Calculations on Ta(1 1 1) surface (space group Im3̄m, cubic) (7.6 Å thick film) with LDA (remark: doubtful: it includes the strain energy of another functional's geometry) yield a surface energy of 3.1 J/m². In experiments on Ta (Im-3m), the mean surface energy is 2.5 J/m² (solid-vapor, at the melting point).
Calculations on In₃NAsSb(112̄0) surface (space group P3m1, trigonal) (8.3 Å thick film) with r2SCAN (remark: doubtful: it includes the strain energy of another functional's geometry) yield a surface energy of 0.2 J/m².
With PBEsol, we obtain for NiCoSbI(112̄0) surface (space group P3m1, trigonal) (7.8 Å thick film) a surface energy of 0.6 J/m².
Calculations on Sn₄Cu(1 1 0) surface (space group Ccce, orthorhombic) (5.6 Å thick film) with revPBE (remark: doubtful: it includes the strain energy of another functional's geometry) yield a surface energy of 0.3 J/m².
With PBE, we obtain for the (100) surface of TaWGe2Si2 (space group C2/m) (16.4 Å film) a surface energy of 1.7 J/m².
With LDA, we obtain for NiCoSi₄(112̄0) surface (space group R3̄m, rhombohedral) (5.7 Å thick film) (remark: doubtful: it includes the strain energy of another functional's geometry) a surface energy of 2.0 J/m².
With PBE, we obtain for B20 MnSi(0 0 1) surface (9.0 Å thick film) a surface energy of 2.0 J/m².
Calculations on the (10-10) surface of Mn3FeTe4 (space group P-3m1) (10.6 Å film) with PBEsol yield a surface energy of 0.7 J/m².
Calculations on ZrHfC₂(1 1 0) surface (space group P4/mmm, tetragonal) (9.3 Å thick film) with r2SCAN (remark: doubtful: it includes the strain energy of another functional's geometry) yield a surface energy of 1.8 J/m².
With SevenNet-0 (machine-learned potential), we obtain for Fe₃Mn(112̄0) surface (space group P6̄m2, hexagonal) (3.7 Å thick film) a surface energy of 2.2 J/m².
Calculations on AlGaB₂N₄(112̄0) surface (space group P3m1, trigonal) (7.2 Å thick film) with PBE yield a surface energy of 0.7 J/m².
Calculations on AlInO₃(1 0 0) surface (space group C2/m, monoclinic) (18.9 Å thick film) with WC (remark: doubtful: it includes the strain energy of another functional's geometry) yield a surface energy of 0.6 J/m².
With EAM (force field), we obtain for hcp Ni(101̄0) surface (8.6 Å thick film) a surface energy of 1.9 J/m². Experiment gives Ni (Fm-3m) a mean surface energy of 2.385 J/m² (high temperature, printed temperature unit doubtful).
With LAK, we obtain for GaCaGeH(112̄0) surface (space group P3m1, trigonal) (8.3 Å thick film) (remark: doubtful: it includes the strain energy of another functional's geometry) a surface energy of 0.7 J/m².
Calculations on BiTl₂K(1 1 0) surface (space group Fm3̄m, cubic) (5.8 Å thick film) with PBE yield a surface energy of 0.2 J/m².
Calculations on Heusler Co₂MnSi(1 1 0) surface (space group Fm3̄m, cubic) (5.8 Å thick film) with MACE-MPA-0 (machine-learned potential) yield a surface energy of 1.9 J/m².
With PBE, we obtain for NbAs(1 0 0) surface (space group I4₁md, tetragonal) (3.4 Å thick film) a surface energy of 1.7 J/m².
Calculations on the (100) surface of Fe2Ni3 (space group C2/m) (3.5 Å film) with LDA yield a surface energy of 2.9 J/m².
With PBE, we obtain for ZrWSi₂(0 1 0) surface (space group Pmc2₁, orthorhombic) (5.0 Å thick film) a surface energy of 1.9 J/m².
Calculations on TiGeO₄(0 1 0) surface (space group Cmmm, orthorhombic) (9.8 Å thick film) with PBE yield a surface energy of 0.9 J/m².
Calculations on the (110) surface of cubic SrF2 (space group Fm-3m) (12.2 Å film) with r2SCAN yield a surface energy of 0.6 J/m². Experiment gives SrF2 (fluorite, Fm-3m) a surface energy of 0.356 J/m² (controlled cleavage).
Calculations on NbLuO₄(1 1 0) surface (space group I4₁/amd, tetragonal) (7.6 Å thick film) with PBEsol yield a surface energy of 0.8 J/m².
Calculations on NbScSi₂(1 0 0) surface (space group Pmn2₁, orthorhombic) (7.3 Å thick film) with PBE (remark: doubtful: it includes the strain energy of another functional's geometry) yield a surface energy of 1.8 J/m².
Calculations on AlNi(1 0 0) surface (space group C2/m, monoclinic) (10.7 Å thick film) with r2SCAN yield a surface energy of 2.1 J/m².
With LDA, we obtain for zinc-blende InN(1 1 0) surface (8.9 Å thick film) (remark: doubtful: it includes the strain energy of another functional's geometry) a surface energy of 1.5 J/m².
Calculations on AlGaNAs(112̄0) surface (space group P3m1, trigonal) (7.1 Å thick film) with SevenNet-l3i5 (machine-learned potential) yield a surface energy of 0.1 J/m².
Calculations on the (11-20) surface of Al2O3 (space group R3m) (7.6 Å film) with rigid-ion Morse (force field) yield a surface energy of 2.5 J/m². As measured, Al2O3 (phase not stated) has a mean surface energy of 0.905 J/m² (face).
Calculations on hexagonal CdTe(101̄0) surface (15.9 Å thick film) with SevenNet-0 (machine-learned potential) yield a surface energy of 0.2 J/m².
With PET-OMAD-S (machine-learned potential), we obtain for the (11-20) surface of CsKPtCl3Br3 (space group R3m) (3.7 Å film) a surface energy of 0.1 J/m².
Calculations on marcasite FeTe₂(0 0 1) surface (9.7 Å thick film) with SevenNet-l3i5 (machine-learned potential) yield a surface energy of 0.6 J/m².
With r2SCAN, we obtain for TiZrHfN₃(0 1 0) surface (space group Imm2, orthorhombic) (8.9 Å thick film) (remark: doubtful: it includes the strain energy of another functional's geometry) a surface energy of 1.6 J/m².
Calculations on tetragonal zircon VBiO₄(1 1 0) surface (space group I4₁/amd, tetragonal) (10.5 Å thick film) with SevenNet-0 (machine-learned potential) yield a surface energy of 0.5 J/m².